Simulation summary

| Compound | Symmetry | Theory | Energy of mixing from LaYO2Te and LaLuO2Te in the I4mm structure [meV/atom] |
|---|---|---|---|
| La2YLuO4Te2 | Amm2, no. 38 | DFT-LDA | -0.020 |